{"formula": "hexagonal Na₆SbBi", "sg": "P6̄m2", "case": "(112̄0) slab, 13.6 Å film", "xc": "PBE", "electron affinity [eV]": 3.5}
{"formula": "monoclinic Hf₂ZrS₂Se₄", "sg": "Cm", "case": "2D sheet, 1 layer", "xc": "r2SCAN+D3(BJ)", "electron affinity [eV]": 5.0}
{"formula": "orthorhombic lithium metagermanate (Li₂GeO₃)", "sg": "Cmc2₁", "case": "(100) slab, 9.6 Å film", "xc": "HSE06@PBE", "electron affinity [eV]": 2.0}
{"formula": "trigonal ordered Sc₀.₅Ga₀.₅N", "sg": "P3m1", "case": "(112̄0) slab, 5.0 Å film", "xc": "PW91", "electron affinity [eV]": 2.9}
{"formula": "chromium trichloride (CrCl₃)", "case": "2D sheet", "xc": "r2SCAN", "electron affinity [eV]": 4.9}
{"formula": "cubic sodium hydride (NaH)", "sg": "Fm3̄m", "case": "(110) slab, 10.2 Å film", "xc": "PBEsol", "electron affinity [eV]": 1.3}
{"formula": "orthorhombic iron(II) disulfide", "case": "(010) slab, 5.4 Å film", "xc": "PBE", "remark": "doubtful", "electron affinity [eV]": 4.9}
{"formula": "HgSiN2", "sg": "P3m1", "case": "(11-20) surface, 4.7 Å film", "xc": "r2SCAN", "remark": "doubtful: the cells may differ in a second way, such as a distortion that only some of them made, so their differences needn't come from the stated change", "electron affinity [eV]": 5.4}
{"formula": "orthorhombic Ga₂AlNP₂", "sg": "Imm2", "case": "(100) slab, 7.2 Å film", "xc": "HSE06@PBE", "electron affinity [eV]": 4.3}
{"formula": "CaF2", "case": "(010) film, about 8 Å thick, with Cl for the outermost F", "xc": "PBE0@PBE", "electron affinity [eV]": 2.4}
{"formula": "antifluorite lithium selenide", "case": "(110) slab, 4.3 Å film", "xc": "MS2", "electron affinity [eV]": 1.7}
{"formula": "ordered AlSe₀.₅S₀.₅", "case": "Bi_{S} in a sheet, 1 in 8", "xc": "HSE06@PBE", "remark": "doubtful", "electron affinity [eV]": 4.9}
{"formula": "fluorite cerium dioxide", "case": "(111) slab, 9.3 Å film", "xc": "PBEsol", "electron affinity [eV]": 4.4, "experiment": "CeO2 (Fm-3m): electron affinity = 4 eV (from conduction band minimum versus vacuum)"}
{"formula": "tetragonal ordered InSb₀.₅As₀.₅", "sg": "P4̄m2", "case": "(100) slab, 15.9 Å film", "xc": "PBE", "electron affinity [eV]": 4.3}
{"formula": "hexagonal Na3P", "sg": "P63/mmc", "case": "(0001) surface, 8.8 Å film", "xc": "r2SCAN", "electron affinity [eV]": 1.8}
{"formula": "rhombohedral SnPS₃", "sg": "R3̄", "case": "2D sheet, 1 layer", "xc": "LDA", "electron affinity [eV]": 4.2}
{"formula": "rhombohedral sodium lutetium sulfide (NaLuS₂)", "sg": "R3̄m", "case": "(112̄0) slab, 7.6 Å film", "xc": "PBE+D3", "electron affinity [eV]": 2.4}
{"formula": "rhombohedral GaInAsSb", "sg": "R3m", "case": "(112̄0) slab, 6.5 Å film", "xc": "PBEsol", "electron affinity [eV]": 4.6}
{"formula": "SbGaSe2Te", "sg": "Cm", "case": "sheet, 1 layer", "xc": "PBE+D3(BJ)", "remark": "doubtful", "electron affinity [eV]": 4.3}
{"formula": "rhombohedral BiSbSe₃", "sg": "R3m", "case": "2D sheet, 2 layers", "xc": "HSE06", "remark": "doubtful", "electron affinity [eV]": 4.9}
{"formula": "hexagonal boron arsenide (BAs)", "sg": "P6₃/mmc", "case": "2D sheet, 2 layers", "xc": "HSE03", "electron affinity [eV]": 4.7}
{"formula": "3R-MoSSe", "case": "2D sheet, 3 layers", "xc": "LDA", "remark": "doubtful", "electron affinity [eV]": 3.9}
{"formula": "rhombohedral BiSbSeTe₂", "sg": "R3m", "case": "2D sheet, 3 layers", "xc": "r2SCAN+rVV10", "remark": "doubtful", "electron affinity [eV]": 4.1}
{"formula": "monoclinic Mo₃S₅Se", "sg": "Cm", "case": "2D sheet, 1 layer", "xc": "LDA", "remark": "doubtful", "electron affinity [eV]": 4.5}